First-principles data

We ran GGA-PBEsol on CmCl3 [P63/m, no. 176] (+2.4% shear, axes [11-20] and [1-100]) and found that its highest spin magnetic moment among all atomic sites is 6.672 μ_B, its E_strained − E_unstrained is 0.769 meV atom⁻¹ and its shear stress is 0.427 GPa.

We ran HSE03 on intermetallic HfFePd6 [P4/mmm, no. 123] (cell parameters taken from HfTiPd6) and found that its total magnetic moment per atom is 0.56 Bohr magnetons per atom.